* monoclinic CoCrSi₂ [P2₁], (100)-oriented surface, t_film = 4.6 Å: MACE-MPA-0 (machine-learned potential) surface energy γ 2.31 J/m^2
* CuPt-ordered In₀.₅Al₀.₅P, (112̄0)-oriented surface, t_film = 8.1 Å: DFT (LDA) (remark: doubtful: it includes the strain energy of another functional's geometry) surface energy γ 0.90 J/m^2
* orthorhombic Ta₂WMo₂ [Fmmm], (010)-oriented surface, t_film = 4.6 Å: PET-OMat-S (machine-learned potential) surface energy γ 2.56 J/m^2
* monoclinic ordered Ga₀.₅Al₀.₅As₀.₅Sb₀.₅ [Cm], (010)-oriented surface, t_film = 8.4 Å: DFT (PBE) surface energy γ 0.45 J/m^2
* NiCuAl [P3m1], (11-20) surface, 6.6 Å film: MACE-MPA-0 (machine-learned potential) surface energy γ 1.47 J/m^2
* cubic Tb₃Al [Pm3̄m], (111)-oriented surface, t_film = 5.5 Å: CHGNet 0.3.0 (machine-learned potential) surface energy γ 0.56 J/m^2
* M'-yttrium tantalate [P2/c], (010)-oriented surface, t_film = 11.1 Å: DFT (PBE) surface energy γ 0.59 J/m^2
* monoclinic LiPS₃ [C2/m], (110)-oriented surface, t_film = 22.5 Å: vdW-DF2 (remark: doubtful: it includes the strain energy of another functional's geometry) surface energy γ 0.25 J/m^2
* tetragonal TaRuNiAl [P4mm], (110)-oriented surface, t_film = 4.3 Å: DFT (PBEsol) (remark: doubtful: it includes the strain energy of another functional's geometry) surface energy γ 2.09 J/m^2
* rocksalt zinc oxide [Fm3̄m], (110)-oriented surface, t_film = 7.7 Å: BLYP (remark: doubtful: it includes the strain energy of another functional's geometry) surface energy γ 1.15 J/m^2
* rhombohedral RuPdSi₄ [R3̄m], (112̄0)-oriented surface, t_film = 6.1 Å: DFT (PBE) surface energy γ 1.14 J/m^2
* RuIr5 [C2/m], (100) surface, 4.4 Å film: DFT (r2SCAN) (remark: doubtful: it includes the strain energy of another functional's geometry) surface energy γ 2.52 J/m^2
* rhombohedral Y₂CO [R3̄m], (101̄0)-oriented surface, t_film = 4.0 Å: DFT (r2SCAN) surface energy γ 1.86 J/m^2
* W3Ge2Si4 [Fmm2], (010) surface, 6.9 Å film: DFT (PBE) surface energy γ 1.85 J/m^2
* wurtzite zinc sulfide [P6₃mc], (101̄0)-oriented surface, t_film = 6.6 Å: PET-MAD-S 1.6+D3(BJ) (machine-learned potential) surface energy γ 0.64 J/m^2
* tetragonal ordered In₀.₆Ga₀.₄P [I4̄m2], (100)-oriented surface, t_film = 8.2 Å: DFT (PBE) surface energy γ 0.61 J/m^2
* PdNiGe2 [Pmn21], (100) surface, 7.0 Å film: DFT (r2SCAN) (remark: doubtful: it includes the strain energy of another functional's geometry) surface energy γ 1.37 J/m^2
* orthorhombic RuAl₂N₃ [Pmmn], (010)-oriented surface, t_film = 6.2 Å: DFT (LDA) (remark: doubtful: it includes the strain energy of another functional's geometry) surface energy γ 1.61 J/m^2
* rock-salt NbC [Fm-3m], (001) surface, 11.2 Å film: DFT (PBE) surface energy γ 1.42 J/m^2 [experimental value: NbC (Fm-3m): mean surface energy 2.35 J/m²]
* Fe [Fm-3m], (111) surface, 7.9 Å film: DFT (PBE) (remark: doubtful) surface energy γ 2.77 J/m^2 [experimental value: Fe (phase not stated): mean surface energy 1.95 J/m² (crystal-vapour)]
* Pt2CuAl6 [P-3m1], (10-10) surface, 7.2 Å film: DFT (PBEsol) (remark: doubtful: it includes the strain energy of another functional's geometry) surface energy γ 1.69 J/m^2
* orthorhombic ZrSi₂ (zirconium disilicide) [Cmcm], (001)-oriented surface, t_film = 9.2 Å: SevenNet-0 (machine-learned potential) surface energy γ 1.69 J/m^2
* chalcopyrite LiInTe2 [I-42d], (110) surface, 4.6 Å film: DFT (PBEsol) (remark: doubtful: it includes the strain energy of another functional's geometry) surface energy γ 0.24 J/m^2
* defect stannite zinc indium selenide, (101)-oriented surface, t_film = 15.7 Å: PBE+D3(BJ) (remark: doubtful: it includes the strain energy of another functional's geometry) surface energy γ 0.60 J/m^2